Computed values

When MgP2O6 in P-31m, trigonal (in the MgAs2O6 lattice) is calculated with PBEsol, the G_Hill is 73.99 GPa, the E_VRH is 172.2 GPa, the elastic stiffness constant C11 is 285.5 GPa, the elastic stiffness constant C12 is 62.92 GPa and the elastic stiffness constant C13 is -0.93 GPa.
We ran HSE06 on ordered NbW0.8Mo0.2 in P4/mmm, tetragonal and found that its elastic stiffness constant C33 is 389.3 GPa, its elastic stiffness constant C44 is 34.89 GPa, its Poisson's ratio (Voigt–Reuss–Hill average) is 0.392, its longitudinal wave speed c_L in a polycrystal is 5.014 km s⁻¹, its polycrystalline shear wave velocity is 2.113 km s⁻¹ and its θ_D from elastic constants is 278.8 K.